lacunar spinel GaSe8Ta4, (100) face by RPBE -> E_ads(H) from RPBE 0.32 eV
GeTeZr2 in #194, slab: large by RPBE -> E_ads(H) from RPBE -0.67 eV, E_ads(S) from RPBE -2.72 eV, RPBE adsorption energy difference E_ads(H) − E_ads(S) 2.05 eV
Rh3SiSn2 in #1, (001) face by RPBE -> E_ads(H) from RPBE -0.01 eV, E_ads(O) from RPBE 0.37 eV, RPBE adsorption energy difference E_ads(H) − E_ads(O) -0.39 eV
AgNiTi4 in #123, (001) face by RPBE -> E_ads(H) from RPBE -0.69 eV
AsPt5Zr in #123, (001) face by RPBE -> E_ads(H) from RPBE -0.21 eV, E_ads(O) from RPBE 1.97 eV, RPBE adsorption energy difference E_ads(H) − E_ads(O) -2.18 eV
In3AlP4 in P-43m, (100) surface by RPBE -> E_ads(H) from RPBE 0.11 eV
AlPdSm in #62, (101) face by RPBE -> E_ads(H) from RPBE -0.46 eV
Fe6Ga6Mn in #166, (11-20) face by RPBE -> E_ads(H) from RPBE -0.36 eV, OH adsorption energy (RPBE) -0.07 eV, ΔE_H* − ΔE_OH* from RPBE -0.29 eV
SmTl2 in Cmmm by RPBE (remark: −0.11 eV on another face) -> E_ads(H) from RPBE -0.44 eV
Fe5Pd7 in #12, (001) face by RPBE -> E_ads(H) from RPBE -0.26 eV, E_ads(S) from RPBE -1.382 eV, RPBE adsorption energy difference E_ads(H) − E_ads(S) 1.12 eV
OTi3 in #149, (11-23) face by RPBE -> E_ads(H) from RPBE -1.13 eV
GaIr3Pu2 in #166, (01-12) face, slab: large by RPBE -> E_ads(H) from RPBE -0.674 eV
BaCu2Ge in P63/mmc, (0001) surface, slab: large by RPBE -> E_ads(H) from RPBE -0.50 eV, E_ads(S) from RPBE -2.32 eV, RPBE adsorption energy difference E_ads(H) − E_ads(S) 1.81 eV
antiperovskite Sc3InN in Pm-3m, (100) surface, slab: large by RPBE -> E_ads(H) from RPBE -0.75 eV, E_ads(N) from RPBE -2.97 eV, RPBE adsorption energy difference E_ads(H) − E_ads(N) 2.224 eV
B2Ca3Ni6Si in #166, (0001) face by RPBE -> E_ads(H) from RPBE -0.25 eV
BRuSr in #129, (001) face by RPBE -> E_ads(H) from RPBE -0.498 eV, CO adsorption energy (RPBE) -1.13 eV, ΔE_H* − ΔE_CO* from RPBE 0.63 eV